Calculated properties

Q: What does DD-PBE0 on HSE06 geometries give for a defect pair of a substitutional Mg dopant and a substitutional S dopant in diamond (C) (charge -1, spin 1/2, about Cs symmetry, nucleus: C with 3 C at 1.52 to 1.54 Å and 1 S at 1.71 Å, 1.71 Å from the atom with the most spin, mean of 2 alike) (remark: this charge is never the stable one; probably depends on the cell's size)?
A: The ¹³C isotropic hyperfine parameter a_iso is 31.9 MHz, the dipolar part of the ¹³C hyperfine interaction, (A∥ − A_iso)/2 is 0.97 MHz and the local spin population from Voronoi analysis is 0.020 electrons.

Q: What does HSE06 give for a Rh atom occupying a Si lattice site in 3C-SiC (F-43m, cubic) (3C polytype, charge -1, spin 1, about Cs symmetry, nucleus: C with 3 Si at 1.84 to 1.87 Å and 1 Rh at 2.02 Å, 2.02 Å from the atom with the most spin, mean of 2 alike) (remark: the ground state is unsure)?
A: The ¹³C isotropic hyperfine parameter a_iso is 2.44 MHz, the dipolar part of the ¹³C hyperfine interaction, (A∥ − A_iso)/2 is 4.58 MHz, the local spin population from Voronoi analysis is 0.119 electrons, the net s-electron spin within the atom's projector augmented-wave sphere is 0.002 electrons and the spin-up minus spin-down p occupation in the atom's PAW sphere is 0.049 electrons.